{"compound": "Ga2PSb", "space_group": "P-4m2", "system": "neutral Sb-on-P antisite, 32-atom cell, from the pure elements", "method": "SevenNet-0 (machine-learned potential)", "defect formation enthalpy ΔH_f [eV]": 0.61}
{"compound": "Cs2AgYF6", "space_group": "Fm-3m, cubic", "system": "Va(Y)⁰ defect, 40-atom supercell, referenced to the pure elements", "method": "DFT (LDA)", "defect formation enthalpy ΔH_f [eV]": 11.92}
{"compound": "Ba2PdO3", "space_group": "Immm, orthorhombic", "system": "O(i)⁰ defect, 30-atom supercell, referenced to the pure elements", "method": "DFT (r2SCAN)", "remark": "doubtful: it includes the strain energy of another functional's geometry", "defect formation enthalpy ΔH_f [eV]": -0.21}
{"compound": "HfTiN", "space_group": "Cmmm", "system": "neutral N interstitial, 24-atom cell, from the pure elements", "method": "DFT-PBE", "defect formation enthalpy ΔH_f [eV]": -2.81}